Calculated properties

| compound | case | theory | remark | E(q = 0, R<sub>eq</sub> of q = -1) − E(q = 0, R<sub>eq</sub> of q = 0) [eV] | Huang–Rhys factor for lattice relaxation after the charge-state change -1 → 0, evaluated in charge state 0 |
|---|---|---|---|---|---|
| beta-gallium oxide | Be<sub>Ga</sub> center, on the Ga site with 4 O neighbours at a mean 1.84 Å, net spin 1 μB at charge 0 and 0 μB at charge -1 | r2SCAN | from an extrapolated curve; such values missed their lab check | 0.70 | 17 |